formula & symmetry & system & theory & remark & principal ²⁵Mg hyperfine value (smallest in size) [MHz] & principal ²⁵Mg hyperfine value (middle in size) [MHz] & principal ²⁵Mg hyperfine value (largest in size) [MHz] \\
\hline
MgO & Fm-3m & Na-Na pair (Na(Mg)–Na(Mg)), charge -1, spin 1/2, about C2v symmetry, nucleus: Mg with 6 O at 2.09 to 2.11 Å, 3.43 Å from the atom with the most spin, mean of 2 alike & DFT-HSE06 & HSE06, which gave the structure, may spread the hole too far; the isotropic part lacks core polarization & 0.37 & 0.65 & 0.72 \\